DFT results

compound, space group, case, theory, remark, result, measured
HfSn3S6Se2, "P3m1, trigonal", "+3% biaxial strain in the (10-10) plane, other dimensions held", HSE06+D3, -, "calculated smallest direct gap 1.768 eV; energy relative to the unstrained cell 9.816 meV/atom; mean in-plane stress, positive in tension 2.014 GPa", -
Mg3Bi2S2Cl8, "C2/m, monoclinic", -, rev-vdW-DF2, -, formation energy -1.33 eV/atom, -
Co2NiIr2Al5, "P-1, triclinic", C2/m order, PBEsol+DMFT, -, largest lasting moment of a d shell in the paramagnet 0.353 μB; largest instantaneous moment of a d shell 1.362 μB; mass enhancement of the quasiparticles 1.468, -
Ni7Ge4, Imm2, -, r2SCAN, -, volume 12.0 Å³/atom, -
ordered PbGe0.5Si0.5P2, "I-4, tetragonal", -, PET-OMat-S (machine-learned potential), -, formation energy 0.03 eV/atom, -
Bi2Te3, "Fdd2, orthorhombic", -1% biaxial strain in the (100) plane, PBEsol, -, lattice constant a 13.52 Å; lattice constant b 13.90 Å; lattice constant c 7.213 Å; density 7.851 g/cm³; mean distance to the nearest neighbour 3.037 Å; shortest distance from Bi to its first shell of neighbours 2.996 Å, "unstrained Bi2Te3 (tetradymite, R-3m): density = 7.7 g/cm³"
NiAgSn6, "P3, trigonal", -, PBEsol, -, volume 23.5 Å³/atom, -
Ru2MoAl7Co, "Cm, monoclinic", -, r2SCAN, -, magnetic moment 0.16 μB/atom, -
Cd2ZnSb2, "P3m1, trigonal", -, PBEsol, without LO-TO splitting, highest zone-center phonon 148 cm-1, -
Mn3FePt4, "P4/mmm, tetragonal", -, rVV10, not the ground state, bulk modulus 167 GPa, -
PbC2O4, "C2/c, monoclinic", on the lattice of SnC2O4, B1WC, -, calculated band gap 4.23 eV, -
Sn6CSe2, "C2/m, monoclinic", -, LDA, doubtful: it includes the strain energy of another functional's geometry, formation energy 0.20 eV/atom, -